| crystal | case | theory | remark | enthalpy at 298 K relative to the separated reactants [kJ/mol] |
|---|---|---|---|---|
| the reactant complex of the gas-phase oxidative addition TaHCp2 + Cl2 → TaHCp2Cl2 | triplet | ωB97M-V//ωB97X-D3(BJ) | not checked against measurements; strong spin-orbit coupling is left out | -9.6 |
| pre-reactive complex for the protonolysis reaction RuCl2(CO)3 + N2H4 → Ru(NH2NH)Cl(CO)3 + HCl in the gas phase | singlet | PW6B95-D3(BJ)//ωB97X-D3(BJ) | not checked against measurements | -166.6 |